DFT results

| compound | space group | system | theory | result |
|---|---|---|---|---|
| (10-10) hexagonal HoPdIn surface | P-62m, no. 189 | a half layer of HoPdIn termination above In | DFT (r2SCAN) | surface relaxation Δz of the outer Pd atoms (relative to the slab center, outward positive) -0.27 Å; surface relaxation Δz of the outer In atoms (relative to the slab center, outward positive) 0.14 Å; surface relaxation Δz of the outer Ho atoms (relative to the slab center, outward positive) -0.35 Å |
| (111) orthorhombic MgRhCuAu surface | Pmmm, no. 47 | MgRhCuAu termination above MgRhCuAu | DFT (r2SCAN) | surface relaxation Δz of the outer Rh atoms (relative to the slab center, outward positive) -0.14 Å; surface relaxation Δz of the outer Au atoms (relative to the slab center, outward positive) 0.01 Å; surface relaxation Δz of the outer Mg atoms (relative to the slab center, outward positive) 0.14 Å; surface relaxation Δz of the outer Cu atoms (relative to the slab center, outward positive) -0.07 Å |
| (001) triclinic SrCo2(PO4)2 surface | P-1, no. 2 | Sr termination above O | r2SCAN+U | surface relaxation Δz of the outer Sr atoms (relative to the slab center, outward positive) -0.38 Å |
| (112) tetragonal Sr5Sn3 surface | I4/mcm, no. 140 | a half layer of Sr termination above Sr | DFT (r2SCAN) | surface relaxation Δz of the outer Sr atoms (relative to the slab center, outward positive) -0.33 Å |
| CoNb3S6 | P6322 | (10-10) surface, ending in half a plane of Nb2S4 over CoNb2S4 | DFT (r2SCAN) | surface relaxation Δz of the outer S atoms (relative to the slab center, outward positive) -0.01 Å; surface relaxation Δz of the outer Nb atoms (relative to the slab center, outward positive) -0.28 Å |
| C3H12NNaO8P2 | P-1 | (001) surface, ending in H over O (out of HO), H (out of HO), HO and 2 H | r2SCAN+rVV10 | surface relaxation Δz of the outer H atoms (relative to the slab center, outward positive) -0.16 Å |
| (20-1) monoclinic Sc2GeTe4 surface | C2/m, no. 12 | Te termination above Sc | r2SCAN+rVV10 | surface relaxation Δz of the outer Te atoms (relative to the slab center, outward positive) 0.13 Å |
| (111) L12 LuAl3 surface | - | LuAl3 termination above LuAl3 | DFT (r2SCAN) | surface relaxation Δz of the outer Lu atoms (relative to the slab center, outward positive) -0.01 Å; surface relaxation Δz of the outer Al atoms (relative to the slab center, outward positive) 0.13 Å |
| GaAlN2 | I-42d | (101) surface, ending in half a plane of N over Ga | DFT (r2SCAN) | surface relaxation Δz of the outer N atoms (relative to the slab center, outward positive) -0.02 Å |
| (0001) trigonal Zr6N surface | P-31m, no. 162 | 3 Zr termination above N | DFT (r2SCAN) | surface relaxation Δz of the outer Zr atoms (relative to the slab center, outward positive) -0.03 Å |
| (21-30) wurtzite aluminium antimonide surface | P63mc, no. 186 | AlSb termination above AlSb | r2SCAN+rVV10 | surface relaxation Δz of the outer Al atoms (relative to the slab center, outward positive) -0.64 Å; surface relaxation Δz of the outer Sb atoms (relative to the slab center, outward positive) 0.22 Å |
| (001) monoclinic CoNbO4 surface | C2/m, no. 12 | 2 O termination above Co | r2SCAN+U | surface relaxation Δz of the outer O atoms (relative to the slab center, outward positive) -0.02 Å |